Computed values

- Ca₂CoMnO₅ in #46: r2SCAN+U maximum magnetic moment on an individual atom 3.28 Bohr magnetons, net magnetization 0.00 T, modulus of the electron spin polarization P(E_F) 100 %, ferromagnetic stabilization energy relative to the lowest competing magnetic order -114 meV per magnetic atom
- MgCr7Rh2 in P4/mmm: DFT (r2SCAN) maximum magnetic moment on an individual atom 2.61 Bohr magnetons, net magnetization 0.00 T, modulus of the electron spin polarization P(E_F) 0.0 %
- GdTh₂OsSb₂ in #194: r2SCAN+rVV10 maximum magnetic moment on an individual atom 7.13 Bohr magnetons, net magnetization 0.52 T, modulus of the electron spin polarization P(E_F) 15 %, ferromagnetic stabilization energy relative to the lowest competing magnetic order 12 meV per magnetic atom
- Cs₂AgMoCl₆ in #146: r2SCAN+U+rVV10 (remark: the magnetic order is undecided) maximum magnetic moment on an individual atom 2.15 Bohr magnetons, net magnetization 0.04 T, ferromagnetic stabilization energy relative to the lowest competing magnetic order -36 meV per magnetic atom